First-principles data

Compound  Symmetry  System  Method  Remark  Result
InAlO3  Imma  -  vdW-DF  -  bulk modulus K 167 GPa
AlB2N2P  Cm  -  rVV10  -  computed minimum vertical band gap 1.646 eV
InGa3Al2N6  R3  +3% biaxial strain in the (0001) plane, other dimensions held  PBEsol  -  hole effective mass (harmonic mean over directions) 0.453 m0; E(ε) − E(0) 27.31 meV atom⁻¹; average of the two in-plane principal stresses (tension taken as positive) 11.90 GPa
SnTi2Pb3O9  #99  -  PBEsol  -  cell volume per atom 12.9 Å³ per atom
ordered Zr0.5Ti0.5Si  #11  -  PBEsol  -  ΔH_f -0.91 eV/atom
NbHf2TiO8  #35  -  vdW-DF2  -  net magnetic moment μ 0.08 μB/atom
Ag3Ca3P2As  #174  -  PET-OMat-S (machine-learned potential)  -  bulk modulus K 64 GPa
SnGe2Sb2S6  R3m  -  MS2  doubtful: the average over energy may be far from the value at the Fermi level itself, and can even change the other way  electronic density of states near the Fermi level (within about 0.4 eV) 0.158 states/eV per atom